- MoSeTe (R3m, rhombohedral): PBE+D3(BJ) bulk modulus 53 GPa
- YScO3 (R-3): GGA-PBEsol bulk modulus 164 GPa